First-principles data

We ran GGA-PBEsol on HfTi₂Al₄ (I4/mmm) and found that its electronic DOS in a window of about ±0.4 eV centered on the Fermi energy is 0.738 states/eV per atom.

We ran r²SCAN on a neutral C interstitial defect (Cᵢ) in TiNi₂Si₂ (I4/mmm) (25-atom supercell) and found that its maximum atomic displacement in the host lattice is 0.209 Å.

We ran DFT-LDA on Zr substituting for Ga (ZrGa) (2-fold site) in iron trigallide (P4₂/mnm) (substituted fraction x = 1/24) (remark: doubtful: it includes the strain energy of another functional's geometry) and found that its ΔE_sub is 0.58 eV.

We ran vdW-DF2 on Nb₃W₄Mo₄ (C2/m) and found that its electronic DOS in a window of about ±0.4 eV centered on the Fermi energy is 0.504 states/eV per atom.

We ran BEEF-vdW on a neutral H interstitial defect (Hᵢ) in LaZnSi (I4₁md) (30-atom supercell) and found that its electronic DOS in a window of about ±0.4 eV centered on the Fermi energy is 0.561 states/eV per atom.

When germanium(II) sulfide (Cmcm) is calculated with PBEsol+D3(BJ), the calculated electronic band gap is 0.00 eV. Experimentally, GeS (phase not stated) has a band gap of 1.65 eV (direct).

We ran HSE on a CdZn₃S₄(010) slab (Cm) (3.9 Å thin film) and found that its E_surf is 0.31 J/m².

When MgZr2Rh (P4mm) is calculated with WC, the electronic DOS in a window of about ±0.2 eV centered on the Fermi energy is 0.498 states/eV per atom and the average electron speed at the Fermi level is 3.808 10⁵ m/s.